Computed values

compound & space group & case & functional & result \\
\hline
BaFeI4 & P21/m & - & r2SCAN meta-GGA & largest atomic moment 3.48 μB; magnetisation 0.00 T; lead of parallel spins over the best other order -57 meV per magnetic atom \\
Ba2Rh9Zn2In6 & R-3m, no. 166 & spin-restricted & r2SCAN meta-GGA & density 9.21 g/cm³; cohesive energy 4.10 eV/atom; states at Fermi level 0.548 per eV per atom \\
Mn4FeSb5 & C2/m, no. 12 & - & r2SCAN meta-GGA & computed band gap 0.00 eV \\
CsCuF4 & I4/mcm & no spin & r2SCAN meta-GGA & density 3.84 g/cm³; cohesive energy 3.49 eV/atom \\